With rev-vdW-DF2, we obtain for a 5-layer stack of InSe in AbbA BccB CaaC AbbA CaaC stacking (sites lettered from the bottom, anions in capitals) (remark: not checked against measurements; sensitive to the choice of valence shells) an interlayer binding energy Eb per interface of 15.87 meV/Å².
Calculations on In on Al's site near the interface of Al2O3 on As-terminated In0.5Ga0.5As(001) (0.4 Å into the amorphous Al2O3 from interface 1, the upper As-terminated (001) face of In0.5Ga0.5As against Al2O3, at a site bonded to 4 O) with HISS (remark: one site in one model; a metastable level in HSE06; includes a wider rearrangement of the stack; not converged with the cell's size; the same calculation in HSE06 missed its lab check) yield a -1/-2 CTL relative to the In0.5Ga0.5As VBM of 0.23 eV.
With PBE0-D3(BJ)//ωB97X-D3(BJ), we obtain for the reactant complex of the gas-phase protolysis In(CH3)2Cl + HCl → In(CH3)Cl2 + CH4 (singlet) (remark: not checked against measurements) a ΔH(298 K) relative to separated reactants of -33.1 kJ/mol.
Calculations on the recoil ejection of O from the surface of fluorinated MgO(111), with 13.1 bridging F per nm² (kick along the outward normal to the O atom, which has 6 O-Mg bonds to the surface and lies 2.18 Å below the highest atom, 0.91 nm² cell at 0 K) with r2SCAN molecular dynamics (remark: not checked against measurements; it probably has to squeeze past another atom) yield a minimum recoil energy for ejection of 22.3 eV and a ratio of threshold recoil energy to frozen-atom removal energy of 2.18.
With r2SCAN with HSE06 band edges, we obtain for Ba on Ca's site in CaF2 (Fm-3m) (in the growth that favours it most, with chemical potentials relative to the elements of -10.36 eV for Ba and -10.54 eV for Ca) (remark: not checked against measurements) an E_f(q = 0, EF = E_VBM) of 0.83 eV, an E_f(q = -1, EF = E_VBM) of 10.14 eV and a defect formation energy E^f for a mid-gap Fermi level of 0.83 eV.
With G0W0@ωB97X-D3(BJ)//ωB97X-D3(BJ), we obtain for gaseous Al(AsH3) (name: (arsine)aluminium) (remark: not checked against measurements) an electron binding energy of occupied level 7, numbered downward from the highest with degenerate levels taken together of 13.8 eV, an electron binding energy of occupied level 8, numbered downward from the highest with degenerate levels taken together of 13.9 eV and an electron binding energy of occupied level 9, numbered downward from the highest with degenerate levels taken together of 21.2 eV.
With r²SCAN, we obtain for a Ga atom (bonded to 4 O; 3.57 Å from the defect) at an O vacancy holding one H (charge +1; as H on metal; the missing O was bonded to 3 Ga; nearest metals Ga at 1.8 Å, Ga at 1.9 Å, Ga at 2.2 Å, Ga at 3.6 Å and Ga at 3.8 Å) in amorphous In-Ga oxide (In:Ga = 1:5) (remark: not checked against measurements; a learned potential made the glass; without the cell's charged background, about 0.2 eV higher per unit of positive charge; with the core hole its sign may differ) an initial-state Ga 1s binding energy relative to the average for gallium in the defect-free film of 0.28 eV and an initial-state Ga 1s core-level shift (CLS) from the same atom's binding energy in the pristine structure of -0.03 eV.
Calculations on the reaction CH3CO* → CH3C* + O* on Ir(100) with rev-vdW-DF2 (remark: this method missed its lab check) yield an ETS − EIS, with the adsorbed reactant as initial state of 0.56 eV.
With RPBE//rev-vdW-DF2, we obtain for the dissociation of adsorbed N2H4 into 2 adsorbed NH2 on Mo(321) with 9.0 preadsorbed CO per nm² (1.11 nm² cell) (remark: the layer has a lower arrangement that the search missed; counts from the reactant's rearranged layer; the search may have missed a lower arrangement of the layer) a difference in gas-referenced transition-state energy between the covered and clean surfaces (covered − clean) of 0.14 eV.
With r2SCAN-D4/SMD//B3LYP-D4, we obtain for Si-Ge bond breaking by OH⁻(aq) in SiGe modeled as a SiH(GeH3)F-GeH3 cluster (3 further explicit waters, etchant at 1 mol/L, associative path) (remark: this method missed its lab check; the change with temperature is unreliable; ωB97M-V's barriers for Ge and SiGe are far above those from measured etch rates) a log10 of the pseudo-first-order Eyring rate constant per bond in s⁻¹ at 80 °C and 1 mol/L etchant of 7.1.
With r2SCAN+rVV10//rev-vdW-DF2, we obtain for solid C12H27S3Sb (SMILES CC(C)(C)[S][Sb]([S]C(C)(C)C)[S]C(C)(C)C) (molecular crystal, space group P63, 2 formula units per primitive cell, an ordered model of a disordered crystal) (remark: the same calculation in rev-vdW-DF2 missed its lab check on differences between like compounds) an enthalpy of sublimation at 298 K of 121.2 kJ/mol.
With r²SCAN, we obtain for an O atom (bonded to 2 In and 1 Ga; 3.38 Å from the defect) at interstitial H (charge -1; as H on metal; nearest metals Ga at 1.6 Å, In at 2.4 Å, In at 3.1 Å, In at 3.3 Å and Ga at 3.6 Å) in a-InGaO (In:Ga = 3:1) (remark: not checked against measurements; a learned potential made the glass; usually not the lowest form at this charge; includes a lasting rearrangement of the glass; without the cell's charged background, about 0.2 eV higher per unit of positive charge; with the core hole its sign may differ) an initial-state O 1s binding energy relative to the average for oxygen in the defect-free film of -0.40 eV and an initial-state O 1s core-level shift (CLS) from the same atom's binding energy in the pristine structure of -0.10 eV.